Calculated properties

Q: What does r²SCAN give for a Ga substitutional on Hg in trigonal ordered Cd$_{0.5}$Hg$_{0.5}$Te [P3m1] (site fraction 1/9)?
A: The ΔE$_{sub}$ is 0.12 eV.

Task: estimate the PBE result for Pb substituting for In in thortveitite-type In2Ge2O7 [C2/m] (1 in 6).
Answer: ΔE$_{sub}$ 1.82 eV

Task: estimate the PET-OMat-S (machine-learned potential) result for a vanadium substitutional on Mn in tetragonal RbMnSb [P4/nmm] (biaxially strained by -1.5% in the ordered crystal's own (001) plane, 1 out of 8).
Answer: ΔE$_{sub}$ -0.33 eV

Q: What does MACE-MPA-0 (machine-learned potential) give for Sb substituting for Ge in GeSi2O6 [C2] (1 in 4)?
A: The ΔE$_{sub}$ is 2.47 eV.

Task: estimate the r2SCAN+rVV10 result for Ni substituting for Co in fluorite-type CoSi2 [Fm-3m] (1 in 8).
Answer: ΔE$_{sub}$ -0.25 eV

Q: What does PBE+D3(BJ) give for an Al substitutional on Mg in tetragonal ordered Mg$_{0.25}$Cd$_{0.5}$Zn$_{0.25}$Se [I$\bar{4}$] (site fraction 1/4) (remark: doubtful: it includes the strain energy of another functional's geometry)?
A: The ΔE$_{sub}$ is 1.69 eV.

Q: What does PBE+D3(BJ) give for a Ga substitutional on In in rhombohedral ZnInAlS$_4$ [R3m] (site fraction 1/4) (remark: doubtful: it includes the strain energy of another functional's geometry)?
A: The ΔE$_{sub}$ is 0.30 eV.

Task: estimate the SevenNet-l3i5 (machine-learned potential) result for O substituting for C in HfNbCN [P-6m2] (1 in 8).
Answer: ΔE$_{sub}$ -3.33 eV